Calculated properties

When the gas-phase dissociative ionization e⁻ + Te(NMe2)(OH) → Te(OH) + NMe2⁺ (rearranged) + 2 e⁻ is calculated with B2GP-PLYP-D3(BJ)//ωB97X-D3(BJ) (remark: not checked against measurements), the thermochemical threshold energy at 0 K is 7.73 eV.

When the reaction Co(tmeda)Cl2* → Co(tmeda)Cl* + Cl* on Si-terminated CoSi2(111) precovered with 8.1 Cl per nm² (1.49 nm² cell, tmeda: tetramethylethylenediamine) is calculated with r2SCAN+rVV10//rev-vdW-DF2 (remark: the same calculation in rev-vdW-DF2 missed its lab check on clean surfaces' barriers; the barrier may be far too high, as the path may not begin at the reactant's lowest pose; the surface itself rearranges; only an estimate, as no saddle converged), the energy of the transition state relative to the gas-phase reactant is 1.21 eV.

We ran a mean-field microkinetic model on rev-vdW-DF2 (worse than guessing on published processes) on TiSi2 thermal ALD using TiCl4 as the first precursor and SiH2I2 as the second, on the Si/Ti-terminated C54-TiSi2(131) substrate (a < b < c) (doses: 10 Pa for 2 s then 100 Pa for 10 s, with 5 s purges) (remark: this model missed its lab check; some by-products' volatility is assumed; whether it grows is reversed if a metal atom can join or leave the film with one halogen; no growth of TiSi2; that may be false, as this functional puts deposition too far uphill) and found that its net Si growth per cycle (100 °C) is 0.00 atoms/nm², its net Ti growth per cycle (100 °C) is 0.00 atoms/nm², its net Si growth per cycle (200 °C) is 0.00 atoms/nm², its net Ti growth per cycle (200 °C) is 0.00 atoms/nm², its net Si growth per cycle (300 °C) is 0.00 atoms/nm² and its net Ti growth per cycle (300 °C) is 0.00 atoms/nm².

We ran r2SCAN+rVV10 on rev-vdW-DF2 geometries on an ordered monolayer of the carboxylic acid C12H25NO2 (R-COOH → RCOO* + H*, R = 11-aminoundecyl, H* on a surface anion) on bare (0001) surface of α-Al2O3 (grafting density 2.56 molecules/nm², 1 per simulation cell) (remark: not checked against measurements) and found that its reaction energy per molecule (from the uncoated surface and the gas, negative if favourable) is -3.13 eV.

When substitutional selenium in silicon (electrically neutral, 1x10^20 defects/cc) is calculated with HSE06 (partly with r2SCAN force constants) + T-matrix and Boltzmann transport (remark: the same calculation in r2SCAN missed its lab check; rough, as its electronic state depends on the k-points; the force constants are rough), the mean phonon-defect scattering rate from the force-constant change alone (1 THz) is 0.36 ns⁻¹, the mean phonon-defect scattering rate from the force-constant change alone (1.5 THz) is 2.1 ns⁻¹, the mean phonon-defect scattering rate from the force-constant change alone (2 THz) is 8.6 ns⁻¹, the mean phonon-defect scattering rate from the force-constant change alone (3 THz) is 120 ns⁻¹, the mean phonon-defect scattering rate from the force-constant change alone (4 THz) is 130 ns⁻¹ and the mean phonon-defect scattering rate from the force-constant change alone (6 THz) is 85 ns⁻¹.

When Si–Si oxidation in Si(OH)3–SiH(SiH3)2 (Si cluster model) by CH3COOOH(aq) (microsolvated by 3 additional H2O, c(etchant) = 1 mol/L, oxidation in multiple steps) is calculated with LC-ωPBE-D3(BJ)/SMD//B3LYP-D4 (remark: this method missed its lab check), the Gibbs energy barrier at 25 °C (largest rise from the reactants or any minimum reached first) is 84.4 kJ/mol and the log10 of the Eyring rate per bond in s⁻¹ (25 °C, 1 mol/L of etchant) is -2.0.

When gaseous InMe2(NSi2H6) (name: (disilylamido)dimethylindium) is calculated with binary-encounter-Bethe (BEB) theory on G0W0 levels//ωB97X-D3(BJ) (remark: not checked against measurements), the electron energy at the peak of the ionization cross section is 68 eV.

When one S atom interacting with a free-standing 1H-WSe2 monolayer containing one V_Se on its top face is calculated with HSE06-D3(BJ) on r2SCAN+rVV10 geometries (remark: r2SCAN+rVV10 missed the one such barrier measured; bonds of the sheet break open; partly strain, at r2SCAN+rVV10's lattice constant), the energy relative to the free atom (at the transition state for passing through) is 0.69 eV and the energy relative to an adatom on the pristine sheet (at the transition state for passing through) is 2.42 eV.

When an ordered monolayer of the amine C8H19N (R-NH2 → RNH2*, R = octyl) on bare Pt(111) substrate (grafting density 4.28 molecules/nm², 2 per simulation cell) is calculated with rev-vdW-DF2 (remark: not checked against measurements), the reaction energy per molecule (from the uncoated surface and the gas, negative if favourable) is -1.62 eV, the reaction energy per area (from the uncoated surface and the gas, negative if favourable) is -7.0 eV/nm² and the work function of the uncoated surface is 5.99 eV.

When the reaction Ir(hfac)(CO)2* + O* → Ir(CO)2* + CF3C(O)2CHC(CF3)O* on Ir(100) (hfac: hexafluoroacetylacetonate) is calculated with rev-vdW-DF2 (remark: this method puts whole depositions too far uphill), the reaction energy (each species adsorbed separately) is -0.12 eV.

We ran r²SCAN on O_i near the a-Al2O3/a-SiO2 interface (at a depth of 0.7 Å in amorphous SiO2 from interface 2, first shell of 1 Al + 1 Si for defect charge +1 and 1 Al + 1 Si for -2) (remark: one site in one model; shallow levels aren't counted; the defect moves or rebonds away from this site; its depth differs with its charge) and found that its stable charge with the Fermi level at the VBM of amorphous Al2O3 is 0.00 e and its stable charge with the Fermi level at the CBM of amorphous Al2O3 is -2 e.

We ran r2SCAN with HSE06 band edges on magnesium incorporated on the tin sublattice in ordered inverse spinel zinc orthostannate in P4122 (at the chemical-potential limit giving the lowest formation energy, Δμ(Mg) = -4.95 eV, Δμ(Sn) = -3.41 eV (elemental references)) (remark: the defect may not keep this charge in a larger cell; not checked against measurements) and found that its formation energy with Fermi level at valence band top (charge +2) is 3.57 eV.

When gaseous SiH2(NSi2H6) (name: (disilylamido)dihydridosilicon) is calculated with binary-encounter-Bethe (BEB) theory on Hartree-Fock orbitals with an ωB97M-V threshold (remark: this method missed its lab check), the peak total electron-impact ionization cross section is 13.8 Å².

When H2F3⁻-mediated Si–N bond breaking in the Si(OH)F2-NHSiH3 cluster model of silicon nitride in water (with 3 extra explicit water molecules and 1 M etchant, via an associative route) is calculated with ωB97M-V/SMD//B3LYP-D4 (remark: this method missed its lab check), the Gibbs energy of the reactant complex relative to the separated reactants (25 °C) is 15.3 kJ/mol, the Gibbs energy of the first transition state relative to the separated reactants (Si-F forms, 25 °C) is 23.9 kJ/mol, the Gibbs energy of the first intermediate relative to the separated reactants (adduct, 25 °C) is 0.4 kJ/mol, the Gibbs energy of the second transition state relative to the separated reactants (2 H transfers, 25 °C) is 10.5 kJ/mol, the Gibbs energy of the second intermediate relative to the separated reactants (adduct, 25 °C) is -20.3 kJ/mol and the Gibbs energy of the product complex relative to the separated reactants (25 °C) is -57.0 kJ/mol.

When the reaction O-H* + Ta(NtBu)(NEtMe)3 → O-Ta(NtBu)(NEtMe)2* + HNEtMe (first ligand exchange) on low-cristobalite SiO2(101) carrying 4.9 single (Q³) SiOH groups per 100 Å² (1.63 nm² supercell) is calculated with HSE06-D3(BJ)//r2SCAN+rVV10, the calculated gap of the thin slab with its surface states (before the step) is 7.76 eV, the highest occupied level of the slab (before the step, relative to vacuum) is -9.20 eV, the lowest unoccupied level of the slab (before the step, relative to vacuum) is -1.44 eV, the calculated gap of the thin slab with its surface states (after the step, with any gaseous product gone) is 5.22 eV, the highest occupied level of the slab (after the step, with any gaseous product gone, relative to vacuum) is -6.13 eV and the lowest unoccupied level of the slab (after the step, with any gaseous product gone, relative to vacuum) is -0.91 eV.

We ran PBEsol (partly with r2SCAN force constants) + T-matrix and Boltzmann transport on gadolinium incorporated on the carbon sublattice in 4H-silicon carbide (4H, C(k) site, charge state +2, 1 unpaired electron, off-center Gd, free-carrier scattering neglected, defect concentration 1×10²⁰ cm⁻³, directionally averaged) (remark: the same calculation in r2SCAN missed its lab check on dopants that give free carriers; the defect's scattering is probably a little low; leaves out scattering by the defect's spin or reorientation; may not be converged in the phonon mesh; from a small supercell, whose images affect the defect strongly; rough, as its distortion may be an artifact of one k-point) and found that its lattice thermal conductivity at 300 K (free paths limited by boundaries to 20 nm) is 19.3 W/(m K), its lattice thermal conductivity at 300 K (free paths limited by boundaries to 100 nm) is 33.3 W/(m K) and its lattice thermal conductivity at 300 K (free paths limited by boundaries to 1000 nm) is 44.5 W/(m K).